Formula & Functional & Remark & Calculated E$_g$ (Tauc) [eV] & Refractive index (633 nm) \\
\hline
amorphous LaHfON (23.3 at.% La, 16.9 at.% Hf, 41.9 at.% O and 17.9 at.% N) & r2SCAN with HSE06's shift & a learned potential made the glass & 3.42 & 2.276 \\
amorphous aluminum phosphorus oxide (Al$_{0.8}$P$_{0.2}$O$_{1.7}$) & r2SCAN with HSE06's shift & a learned potential made the glass & 6.23 & 1.601 \\